First-principles data

SevenNet-l3i5 (machine-learned potential) predicts that CoCu5Al4 in P3m1, no. 156 has a shear modulus (VRH average) of 40.55 GPa, an isotropic Young's modulus in the Voigt–Reuss–Hill (VRH) scheme of 110.5 GPa, a single-crystal elastic constant C11 of 199.3 GPa, a single-crystal elastic constant C12 of 129.6 GPa, a single-crystal elastic constant C13 of 89.48 GPa and a single-crystal elastic constant C33 of 191.0 GPa.

rVV10 predicts that C28H14Br2N4 in P-1 has a shear modulus (VRH average) of 5.62 GPa, an isotropic Young's modulus in the Voigt–Reuss–Hill (VRH) scheme of 14.99 GPa and a polycrystalline Poisson's ratio ν (Hill average) of 0.334.

LDA gives SrSnS3 in Cmcm, no. 63 a shear modulus (VRH average) of 27.16 GPa, an isotropic Young's modulus in the Voigt–Reuss–Hill (VRH) scheme of 71.46 GPa, a polycrystalline Poisson's ratio ν (Hill average) of 0.316, an isotropic aggregate VP of 4.715 km/s, an isotropic aggregate VS of 2.447 km/s and an elastic-constant Debye temperature TD of 290.4 K.

SevenNet-l3i5 (machine-learned potential) predicts that IrNi4 in I4/mmm has a shear modulus (VRH average) of 82.79 GPa, an isotropic Young's modulus in the Voigt–Reuss–Hill (VRH) scheme of 219.9 GPa, a single-crystal elastic constant C11 of 367.7 GPa, a single-crystal elastic constant C12 of 110.5 GPa, a single-crystal elastic constant C13 of 187.1 GPa and a single-crystal elastic constant C33 of 234.4 GPa.

PET-OMat-S (machine-learned potential) gives SrPtP6 in C2/m, no. 12 a shear modulus (VRH average) of 23.91 GPa, an isotropic Young's modulus in the Voigt–Reuss–Hill (VRH) scheme of 60.72 GPa, a polycrystalline Poisson's ratio ν (Hill average) of 0.270, an isotropic aggregate VP of 4.180 km/s, an isotropic aggregate VS of 2.346 km/s and an elastic-constant Debye temperature TD of 275.8 K.

MACE-MPA-0 (machine-learned potential) gives KNa2PO4 in I-42m, no. 121 a shear modulus (VRH average) of 22.68 GPa, an isotropic Young's modulus in the Voigt–Reuss–Hill (VRH) scheme of 58.15 GPa, a single-crystal elastic constant C11 of 103.5 GPa, a single-crystal elastic constant C12 of 17.60 GPa, a single-crystal elastic constant C13 of 35.66 GPa and a single-crystal elastic constant C33 of 42.97 GPa.

SevenNet-0 (machine-learned potential) predicts that VCo3Se6 in R-3 has a shear modulus (VRH average) of 31.04 GPa, an isotropic Young's modulus in the Voigt–Reuss–Hill (VRH) scheme of 80.42 GPa, a single-crystal elastic constant C11 of 104.5 GPa, a single-crystal elastic constant C12 of 51.02 GPa, a single-crystal elastic constant C13 of 45.62 GPa and a single-crystal elastic constant C33 of 96.87 GPa.

MACE-MPA-0 (machine-learned potential) predicts that TiTaFeRh in F-43m, no. 216 has a shear modulus (VRH average) of 41.69 GPa, an isotropic Young's modulus in the Voigt–Reuss–Hill (VRH) scheme of 116.3 GPa, a single-crystal elastic constant C11 of 218.7 GPa, a single-crystal elastic constant C12 of 167.9 GPa, a single-crystal elastic constant C44 of 58.13 GPa and a polycrystalline Poisson's ratio ν (Hill average) of 0.395.

PBEsol gives ordered Mg0.2Zn0.8S0.8Se0.2 in Imm2, no. 44 a shear modulus (VRH average) of 28.51 GPa, an isotropic Young's modulus in the Voigt–Reuss–Hill (VRH) scheme of 75.49 GPa, a polycrystalline Poisson's ratio ν (Hill average) of 0.324, an isotropic aggregate VP of 5.233 km/s and an isotropic aggregate VS of 2.671 km/s.

MACE-MPA-0 (machine-learned potential) gives ScPt5As in P4/mmm, no. 123 (on the lattice of ScPt5P) a shear modulus (VRH average) of 81.32 GPa, an isotropic Young's modulus in the Voigt–Reuss–Hill (VRH) scheme of 221.3 GPa, a single-crystal elastic constant C11 of 341.8 GPa, a single-crystal elastic constant C12 of 226.6 GPa, a single-crystal elastic constant C13 of 216.6 GPa and a single-crystal elastic constant C33 of 386.7 GPa.

rev-vdW-DF2 gives BiAt3 in R-3, no. 148 a shear modulus (VRH average) of 6.60 GPa, an isotropic Young's modulus in the Voigt–Reuss–Hill (VRH) scheme of 16.74 GPa, a single-crystal elastic constant C11 of 23.59 GPa, a single-crystal elastic constant C12 of 7.52 GPa and a single-crystal elastic constant C13 of 6.96 GPa.

MACE-MPA-0 (machine-learned potential) predicts that HfCo2Ni2Al3 in P-4m2, no. 115 has a shear modulus (VRH average) of 64.91 GPa, an isotropic Young's modulus in the Voigt–Reuss–Hill (VRH) scheme of 173.0 GPa, a single-crystal elastic constant C11 of 279.4 GPa, a single-crystal elastic constant C12 of 85.79 GPa, a single-crystal elastic constant C13 of 155.1 GPa and a single-crystal elastic constant C33 of 199.9 GPa.

MACE-MPA-0 (machine-learned potential) predicts that ordered Ga0.5Al0.5Bi in Aem2, no. 39 has a shear modulus (VRH average) of 18.15 GPa, an isotropic Young's modulus in the Voigt–Reuss–Hill (VRH) scheme of 48.14 GPa, a maximum phonon frequency at Γ (simulation cell) of 251.2 cm^-1, a relative energy E_rel (reference: I-42d ordering) of 0.242 meV per atom, a polycrystalline Poisson's ratio ν (Hill average) of 0.326 and an isotropic aggregate VP of 3.285 km/s.

PET-OMat-S (machine-learned potential) gives TaNi6Cd in P4/mmm, no. 123 a shear modulus (VRH average) of 77.90 GPa, an isotropic Young's modulus in the Voigt–Reuss–Hill (VRH) scheme of 203.4 GPa, a single-crystal elastic constant C11 of 247.2 GPa, a single-crystal elastic constant C12 of 144.8 GPa, a single-crystal elastic constant C13 of 137.2 GPa and a single-crystal elastic constant C33 of 237.6 GPa.

MACE-MPA-0 (machine-learned potential) predicts that Sc3Pd2Ag in P4/mmm, no. 123 has a shear modulus (VRH average) of 30.37 GPa, an isotropic Young's modulus in the Voigt–Reuss–Hill (VRH) scheme of 81.44 GPa, a single-crystal elastic constant C11 of 114.9 GPa, a single-crystal elastic constant C12 of 71.09 GPa, a single-crystal elastic constant C13 of 69.98 GPa and a single-crystal elastic constant C33 of 115.2 GPa.

PET-OMat-S (machine-learned potential) predicts that LaAg2Ga2 in I4/mmm, no. 139 has a shear modulus (VRH average) of 25.17 GPa, an isotropic Young's modulus in the Voigt–Reuss–Hill (VRH) scheme of 67.54 GPa, a single-crystal elastic constant C11 of 108.2 GPa, a single-crystal elastic constant C12 of 42.64 GPa, a single-crystal elastic constant C13 of 62.36 GPa and a single-crystal elastic constant C33 of 89.56 GPa.

r2SCAN gives Cu2MnTiS4 in Fmm2, no. 42 (on the lattice of Cu2MnZrS4) a shear modulus (VRH average) of 22.84 GPa, an isotropic Young's modulus in the Voigt–Reuss–Hill (VRH) scheme of 60.93 GPa, a largest local spin magnetic moment μ_spin of 4.350 μB, a polycrystalline Poisson's ratio ν (Hill average) of 0.334, an isotropic aggregate VP of 5.002 km/s and an isotropic aggregate VS of 2.498 km/s.

SevenNet-l3i5+D3(BJ) (machine-learned potential) predicts that CsGdSeS in P2/m, no. 10 has a shear modulus (VRH average) of 21.46 GPa, an isotropic Young's modulus in the Voigt–Reuss–Hill (VRH) scheme of 54.00 GPa, a polycrystalline Poisson's ratio ν (Hill average) of 0.258, an isotropic aggregate VP of 3.488 km/s, an isotropic aggregate VS of 1.991 km/s and an elastic-constant Debye temperature TD of 210.2 K.

SevenNet-l3i5 (machine-learned potential) predicts that SrPtNi4 in P-6m2, no. 187 has a shear modulus (VRH average) of 54.84 GPa, an isotropic Young's modulus in the Voigt–Reuss–Hill (VRH) scheme of 143.6 GPa, a single-crystal elastic constant C11 of 172.6 GPa, a single-crystal elastic constant C12 of 79.21 GPa, a single-crystal elastic constant C13 of 104.1 GPa and a single-crystal elastic constant C33 of 237.8 GPa.

rVV10 gives ordered MoTaS2.5Te1.5 in P3m1, no. 156 a shear modulus (VRH average) of 26.44 GPa, an isotropic Young's modulus in the Voigt–Reuss–Hill (VRH) scheme of 67.38 GPa, a single-crystal elastic constant C11 of 148.2 GPa, a single-crystal elastic constant C12 of 42.31 GPa, a single-crystal elastic constant C13 of 14.51 GPa and a single-crystal elastic constant C33 of 60.91 GPa.

EAM (force field) predicts that Mo2Co5NiAl4 in I4/mmm, no. 139 (remark: doubtful: it relaxed to a cell whose proportions differ from the given one's by over 8%) has a shear modulus (VRH average) of 34.02 GPa, an isotropic Young's modulus in the Voigt–Reuss–Hill (VRH) scheme of 92.56 GPa, a single-crystal elastic constant C11 of 168.8 GPa, a single-crystal elastic constant C12 of 75.14 GPa, a single-crystal elastic constant C13 of 106.2 GPa and a single-crystal elastic constant C33 of 107.5 GPa.

r2SCAN gives KBiHf2O6 in R3, no. 146 a shear modulus (VRH average) of 77.81 GPa, an isotropic Young's modulus in the Voigt–Reuss–Hill (VRH) scheme of 190.1 GPa, a single-crystal elastic constant C11 of 238.0 GPa, a single-crystal elastic constant C12 of 80.92 GPa and a single-crystal elastic constant C13 of 52.84 GPa.

PBEsol gives LiCrSe2 in R-3m, no. 166 a shear modulus (VRH average) of 33.14 GPa, an isotropic Young's modulus in the Voigt–Reuss–Hill (VRH) scheme of 82.95 GPa, a single-crystal elastic constant C11 of 122.7 GPa, a single-crystal elastic constant C12 of 34.87 GPa, a single-crystal elastic constant C13 of 31.23 GPa and a single-crystal elastic constant C33 of 75.00 GPa.

PBEsol predicts that BaSiSe3 in C2/m has a shear modulus (VRH average) of 11.21 GPa, an isotropic Young's modulus in the Voigt–Reuss–Hill (VRH) scheme of 29.83 GPa, a polycrystalline Poisson's ratio ν (Hill average) of 0.331, an isotropic aggregate VP of 3.030 km/s and an isotropic aggregate VS of 1.524 km/s.

MACE-MPA-0 (machine-learned potential) predicts that Nb3WCo8Al4 in Pm-3m, no. 221 has a shear modulus (VRH average) of 54.99 GPa, an isotropic Young's modulus in the Voigt–Reuss–Hill (VRH) scheme of 152.1 GPa, a single-crystal elastic constant C11 of 241.9 GPa, a single-crystal elastic constant C12 of 204.5 GPa, a single-crystal elastic constant C44 of 108.9 GPa and a polycrystalline Poisson's ratio ν (Hill average) of 0.383.

MACE-MPA-0 (machine-learned potential) gives Bi3O4Br in P4/mmm a shear modulus (VRH average) of 21.78 GPa, an isotropic Young's modulus in the Voigt–Reuss–Hill (VRH) scheme of 59.32 GPa, a single-crystal elastic constant C11 of 138.3 GPa, a single-crystal elastic constant C12 of 78.22 GPa, a single-crystal elastic constant C13 of 37.81 GPa and a single-crystal elastic constant C33 of 90.82 GPa.

PET-OMat-S (machine-learned potential) predicts that YInMn2O7 in Imma, no. 74 has a shear modulus (VRH average) of 96.90 GPa, an isotropic Young's modulus in the Voigt–Reuss–Hill (VRH) scheme of 245.1 GPa, a polycrystalline Poisson's ratio ν (Hill average) of 0.265, an isotropic aggregate VP of 7.263 km/s, an isotropic aggregate VS of 4.110 km/s and an elastic-constant Debye temperature TD of 608.2 K.

PET-MAD-S 1.6 (machine-learned potential) predicts that La4AsTe3 in Cmmm, no. 65 has a shear modulus (VRH average) of 27.76 GPa, an isotropic Young's modulus in the Voigt–Reuss–Hill (VRH) scheme of 71.82 GPa, a polycrystalline Poisson's ratio ν (Hill average) of 0.293, an isotropic aggregate VP of 3.854 km/s, an isotropic aggregate VS of 2.084 km/s and an elastic-constant Debye temperature TD of 216.1 K.

PET-OMAD-S (machine-learned potential) gives AlTi4Mo5 in P4/mmm, no. 123 a shear modulus (VRH average) of 26.31 GPa, an isotropic Young's modulus in the Voigt–Reuss–Hill (VRH) scheme of 74.88 GPa, a single-crystal elastic constant C11 of 203.8 GPa, a single-crystal elastic constant C12 of 133.4 GPa, a single-crystal elastic constant C13 of 138.6 GPa and a single-crystal elastic constant C33 of 238.9 GPa.

PET-OMAD-S (machine-learned potential) predicts that Tl2Te in P-3m1, no. 164 has a shear modulus (VRH average) of 13.70 GPa, an isotropic Young's modulus in the Voigt–Reuss–Hill (VRH) scheme of 34.15 GPa, a single-crystal elastic constant C11 of 41.30 GPa, a single-crystal elastic constant C12 of 12.08 GPa, a single-crystal elastic constant C13 of 16.53 GPa and a single-crystal elastic constant C33 of 30.04 GPa.

PET-OMat-S+D3(BJ) (machine-learned potential) gives Rb2CaMgBi2 in P-4m2, no. 115 a shear modulus (VRH average) of 10.46 GPa, an isotropic Young's modulus in the Voigt–Reuss–Hill (VRH) scheme of 26.54 GPa, a single-crystal elastic constant C11 of 37.52 GPa, a single-crystal elastic constant C12 of 8.97 GPa, a single-crystal elastic constant C13 of 12.19 GPa and a single-crystal elastic constant C33 of 30.79 GPa.

PET-OMat-S (machine-learned potential) predicts that Mn2NbB4 in Immm, no. 71 has a shear modulus (VRH average) of 185.0 GPa, an isotropic Young's modulus in the Voigt–Reuss–Hill (VRH) scheme of 448.9 GPa, a polycrystalline Poisson's ratio ν (Hill average) of 0.213, an isotropic aggregate VP of 8.777 km/s, an isotropic aggregate VS of 5.298 km/s and an elastic-constant Debye temperature TD of 842.9 K.